Calculated properties

Compound  System  Functional  Remark  Result
PF2O/Rh(100) adsorption system  -  rev-vdW-DF2  -  net atoms-in-molecules (AIM) charge of the adsorbate -0.41 e; ΔWF on adsorption, 1.16 nm² per adsorbate 0.28 eV; highest unscaled harmonic adsorbate frequency ω_max 871 1/cm
NiCl adsorbed on the mixed nickel/silicon-terminated (111) face of NiSi already covered with 6.9 chlorine atoms per square nanometer  supercell area of 1.16 nm²  rev-vdW-DF2  the layer rearranges into a higher form than its reference, and a lower one may exist  net atoms-in-molecules (AIM) charge of the adsorbate -0.62 e; ΔWF on adsorption 0.26 eV; highest unscaled harmonic adsorbate frequency ω_max 406 1/cm